First-principles data

compound  symmetry  system  method  density of states within about 0.4 eV of the Fermi level [states/eV per atom]
Ni₅GeSi  P4/mmm  Al_Ge center, 1 in every 4 substituted  DFT (LDA)  0.611
titanium iron aluminum silicide (Ti₃FeAl₃Si₂)  P31m  -  DFT (PBEsol)  0.755